DFT results

C3Hf2Ti (P-3m1, #164) / r2SCAN meta-GGA / percent change of axes for 1 percent of volume (a): 0.34 / percent change of axes for 1 percent of volume (c): 0.33
SrCu6P2 (P4/mmm) / r2SCAN meta-GGA (remark: In frozen waves, with the same functional and other k-points, the mode nearest to the one at 267 cm⁻¹ lies at 254, so that frequency is doubtful) / percent change of axes for 1 percent of volume (a): 0.31 / percent change of axes for 1 percent of volume (c): 0.38
CdLiO4P (Pna2_1, #33) / r2SCAN meta-GGA / percent change of axes for 1 percent of volume (a): 0.35 / percent change of axes for 1 percent of volume (b): 0.45 / percent change of axes for 1 percent of volume (c): 0.20
Al3Cs2F12K (R-3m, #166) / r2SCAN meta-GGA / percent change of axes for 1 percent of volume (a): 0.21 / percent change of axes for 1 percent of volume (c): 0.58
ζ-Mn2N (Pbcn) / r2SCAN meta-GGA (remark: In frozen waves, with the same functional and other k-points, the mode nearest to the one at 492 cm⁻¹ lies at 472, so that frequency is doubtful; In frozen waves, with the same functional and other k-points, the mode nearest to the one at 493 cm⁻¹ lies at 472, so that frequency is doubtful; In frozen waves, with the same functional and other k-points, the mode nearest to the one at 504 cm⁻¹ lies at 472, so that frequency is doubtful; In frozen waves, with the same functional and other k-points, the mode nearest to the one at 513 cm⁻¹ lies at 538, so that frequency is doubtful) / percent change of axes for 1 percent of volume (a): 0.34 / percent change of axes for 1 percent of volume (b): 0.30 / percent change of axes for 1 percent of volume (c): 0.36